Simulation summary

formula & space group & theory & remark & ΔHf [eV per atom] \\
\hline
BeCu2GeSe4 & I-4 & HSE06 hybrid DFT & - & -0.52 \\
TiPtSe3Te & P3m1 & rVV10 & - & -0.67 \\
ordered In0.75Ga0.25N & Pm & PET-MAD-S 1.6+D3(BJ) (machine-learned potential) & - & -0.27 \\
RuCo3 & R-3m & DFT (PBEsol) & - & 0.16 \\
MoSi2C3 & P63mc & r2SCAN meta-GGA & - & 0.03 \\
PoGa2S4 & I4/m & r2SCAN meta-GGA & - & -0.63 \\
cesium scandium manganese chloride CsScMnCl6 & P312 & HSE06 hybrid DFT & - & -2.10 \\
zinc molybdenum nitride ZnMoN2 & P63/mmc & SevenNet-0 (machine-learned potential) & - & -0.22 \\
intermetallic La2PdIrIn4 & Amm2 & r2SCAN+SOC & doubtful: it includes the strain energy of another functional's geometry & -0.73 \\
CsLiHfBr4Cl2 & C2 & SG4 & doubtful: it includes the strain energy of another functional's geometry & -1.71 \\
potassium lanthanum yttrium oxide K2LaYO4 & P2/m & DFT-LDA & - & -3.00 \\
CsNaHgO2 & I4mm & HSE06 hybrid DFT & - & -0.88 \\
tantalum vanadium carbide Ta2VC & P63/mmc & PET-OMat-S (machine-learned potential) & - & -0.26 \\
intermetallic Ti3TaMoAl & I4/mmm & optB86b-vdW & - & -0.15 \\
intermetallic Ti2HfNi & P4/mmm & DFT (PBEsol) & - & -0.19 \\
barium gold antimonide Ba2AuSb & P4/mmm & DFT-LDA & - & -0.85 \\
PdCuGa2 & Fm-3m & r2SCAN meta-GGA & - & -0.27 \\
SrHSI & P63mc & DFT-LDA & doubtful: it relaxed to a cell whose proportions differ from the given one's by over 8% & -1.56 \\
ordered Mg0.25Zn0.75Te & R3m & WC & doubtful: it includes the strain energy of another functional's geometry & -0.48 \\
Sc3PdGa3Ge2 & P-62m & HSE06 hybrid DFT & - & -0.82 \\
InSn3C3N & Pm & LAK & doubtful: it includes the strain energy of another functional's geometry & 0.54 \\
intermetallic MoNiAl & Imma & DFT-LDA & doubtful: it includes the strain energy of another functional's geometry & -0.38 \\
intermetallic Ta4CoCuAl4 & Amm2 & DFT (PBEsol) & - & -0.23 \\
scandium titanium nitride ScTi2N3 & P-3m1 & AM05 & - & -1.90 \\
HgGa4As4Se & R3m & DFT-LDA & doubtful: it includes the strain energy of another functional's geometry & -0.28 \\
calcium magnesium oxide CaMg3O4 & Cmmm & vdW-DF-cx & - & -2.93 \\
Mg2Pd3Sb & P-3m1 & r2SCAN+SOC & - & -0.65 \\
mercury gallium selenide HgGa2Se2 & R-3m & r2SCAN meta-GGA & - & -0.52 \\
discandium carbide & I41/amd & r2SCAN-L & doubtful: it includes the strain energy of another functional's geometry & -0.56 \\
HgAlTeBr & P3m1 & MACE-MPA-0 (machine-learned potential) & doubtful: it relaxed to a cell whose proportions differ from the given one's by over 8% & -0.62 \\
VW3CN3 & Pmm2 & HSE06 hybrid DFT & - & -0.45 \\
In4NP2Sb & P3m1 & HSE06 hybrid DFT & - & 0.02 \\